- RbKCaH4 [I4mm], (100) surface, 4.4 Å film: r2SCAN meta-GGA ionization energy 4.27 eV
- PdSeO$_{3}$, two-dimensional crystal: MS-PBEl ionization energy 4.78 eV
- SrGeTeO$_{6}$ [P312, no. 149], (11$\bar{2}$0)-oriented surface, 5.1 Å thick layer: HSE06 hybrid DFT ionization energy 7.10 eV
- CaHgBr$_{2}$ [R$\bar{3}$m, no. 166], (11$\bar{2}$0)-oriented surface, 8.3 Å thick layer: r2SCAN+SOC ionization energy 5.61 eV
- Mg$_{2}$TaN$_{3}$ [C2/c, no. 15], (110)-oriented surface, 14.9 Å thick layer: DFT (PBEsol) ionization energy 4.30 eV
- Cd$_{2}$ZnS$_{3}$ [Pmn2$_{1}$, no. 31], (100)-oriented surface, 8.0 Å thick layer: r2SCAN meta-GGA ionization energy 6.32 eV
- LiCaGaF$_{6}$ [P312, no. 149], (11$\bar{2}$0)-oriented surface, 7.6 Å thick layer: DFT (PBEsol) ionization energy 8.50 eV
- BiSO [I4/mmm, no. 139], (100)-oriented surface, 3.9 Å thick layer: r2SCAN+D3(BJ)-ATM ionization energy 5.41 eV
- BaSnNb$_{2}$O$_{8}$ [C2/m, no. 12], (100)-oriented surface, 4.5 Å thick layer: HSE03 ionization energy 6.76 eV
- BaCdOS [P6$_{3}$mc, no. 186], (11$\bar{2}$0)-oriented surface, 4.2 Å thick layer: PBEsol+D3 ionization energy 4.22 eV
- CoSb$_{2}$F$_{12}$ [P$\bar{1}$, no. 2], two-dimensional crystal, number of layers: 1: GAM ionization energy 7.93 eV
- AuCl2K [C2/m], (100) face, thickness t = 12.2 Å: mBEEF ionization energy 6.79 eV